First-principles data

[HSE06] ordered Ga0.25Al0.75As(210) slab (P-43m, no. 215), Ga (out of GaAl) termination above a half-occupied layer of As, a half-occupied layer of Al and 2 As, from the bulk band edges: electron affinity (EA) = 3.4 eV
[DD-RSH-CAM] ZrCoBi (F-43m), interstitial H: transition level ε(+/0) measured from the VBM = 0.94 eV, transition level ε(+/0) measured down from the CBM = 0.03 eV
[r²SCAN with HSE06 band edges] Li4UO5 (I4/m, no. 87), F-on-O substitution, 8h site at (0.09, 0.71, 0): N_unpaired (q = +1) = 0.00, N_unpaired (q = 0) = 1
[r²SCAN+rVV10] PbLa2Br2 (P-3m1): energy above the convex hull = 11 meV/atom, crystal binding energy relative to isolated atoms = 4.52 eV per atom, calculated density = 6.09 g/cc, spin-orbit-corrected formation energy per atom = -1.627 eV per atom
[r²SCAN+rVV10] La3CuSnSe7 (P63), (10-10) surface, ending in Se over Se and La, from the bulk band edges: electron affinity (EA) = 4.0 eV
[r²SCAN+rVV10] Ag2SiTe3(11-1) slab (Cc, no. 9), Ag termination above Ag and Te and, on the other side, Te termination above Te and Si: average surface energy of the two slab faces = 0.39 J/m², average isotropic surface stress (positive = tensile) = 0.0 N/m
[r²SCAN with HSE06 band edges] SiO2 (silica) (Cc, no. 9), N-on-O substitution, Wyckoff 4a (0.44, 0.44, 0.02), at the chemical potential limit that most favors the defect: defect formation energy at the valence band maximum (q = +1) = 1.30 eV, defect formation energy at the valence band maximum (q = 0) = 2.57 eV, defect formation energy at the valence band maximum (q = -1) = 6.36 eV
[r²SCAN+rVV10 with HSE06 band edges] wurtzite cadmium telluride (P6_3mc, no. 186), Te-on-Cd antisite, in the growth environment that most promotes this defect: defect formation energy at mid-gap = 1.42 eV
[r²SCAN with HSE06 band edges] brookite titanium dioxide (Pbca, no. 61), Ti vacancy: zero-phonon line energy E_ZPL for capture of an electron by the defect with charge +1 = 2.41 eV, relaxation energy E_rel (electron capture, initial charge +1) = 1.58 eV, ⟨ħω⟩ (e⁻ capture, initial q = +1) = 69 meV, classical energy barrier to non-radiative electron capture by the defect in charge state +1 = 0.11 eV
[r2SCAN] B2 ScCd(110) slab, ScCd termination above ScCd: work function = 4.0 eV
[r²SCAN+U] Ni0.25Mn0.75MoO4 (P2/c, no. 13), randomly substituted solid solution: ΔHf = -2.0 eV per atom
[r2SCAN] Hf5S8 (R-3m), (0001) surface, ending in 4 S over 4 Hf: work function = 5.1 eV
[r²SCAN+rVV10 with HSE06 band edges] MgCdZn2Te4 (I-42m, no. 121), Cd vacancy: N_unpaired (q = +3) = 1, N_unpaired (q = 0) = 0.00, N_unpaired (q = -1) = 1, N_unpaired (q = -2) = 0.00
[r²SCAN with HSE06 band edges] SrB2S4 (P21/c), interstitial S, in the growth that favours it most (remark: further charges may be stable): defect formation energy at mid-gap = 0.78 eV
[r²SCAN+rVV10] ordered Cd0.25Zn0.75Te(100) slab (P-43m, no. 215), a half-occupied layer of Zn termination above 2 Te: surface energy = 0.5 J/m²
[r²SCAN with HSE06 band edges] Sr3Ga2P4 (C2/c, no. 15), Ga-on-Sr antisite, 8f lattice site located at 0.12, 0.37, 0.54 (remark: further charges may be stable): photoluminescence linewidth at 300 K for recombination of a conduction-band electron with the defect in charge state +1 = 0.44 eV
[r2SCAN] Nb10Si7(10-11) slab (P-31m, no. 162), Nb termination above Si: outward displacement of the outermost Nb atoms relative to the slab centre = -0.33 angstrom
[r2SCAN] α-germanium, complex of substitutional Bi and substitutional P: pair binding energy (positive = bound) for Bi_Ge^{•} + P_Ge^{•} ⇌ (Bi_Ge-P_Ge)^{••} = -0.31 eV
[r²SCAN+rVV10] C5H9CdClN2S3(001) slab (P-1, no. 2), H (out of CH2) termination above H (out of CH), C (out of CH), CH (out of CH2) and 2 H: mean of the two principal surface stresses (tension positive) = 0.0 N/m
[r2SCAN] Y5Sn3(10-10) slab (P6_3/mcm, no. 193), YSn termination above Y: work function = 3.3 eV
[r²SCAN with HSE06 band edges] Na2BeSiO4 (P21/c), Be on Si's site (remark: further charges may be stable): ZPL energy for hole capture by the -2 charge state = 3.30 eV, lattice reorganization energy λ (h⁺ capture, initial q = -2) = 1.08 eV, average vibrational quantum for hole capture by a center of charge -2 = 71 meV, HR factor S, lower limit (h⁺ capture, charge state -2) = 15.3, crossing-point barrier for nonradiative multiphonon hole capture by the center in charge state -2 = 1.14 eV, emission peak energy for radiative hole capture in charge state -2 = 2.22 eV
[r²SCAN+rVV10] Cd(SH)Br (P63mc): ΔHf = -0.6 eV per atom
[r²SCAN with HSE06 band edges] ordered In0.75Al0.25N (Cm, no. 8), Si-on-Al substitution, at the chemical potentials of the host's decomposition phases: defect formation energy at the valence band maximum (q = +1) = -1.22 eV, defect formation energy at the valence band maximum (q = 0) = 0.18 eV
[r²SCAN+rVV10 with HSE06 band edges] HgCd3Cl8 (R-3m), Hg vacancy, in equilibrium with the phases into which the crystal would decompose (remark: further charges may be stable): defect formation energy at the valence band maximum (q = +2) = 2.90 eV, defect formation energy at the valence band maximum (q = +1) = 2.80 eV, defect formation energy at the valence band maximum (q = 0) = 3.34 eV, defect formation energy at the valence band maximum (q = -1) = 4.73 eV, defect formation energy at the valence band maximum (q = -2) = 5.97 eV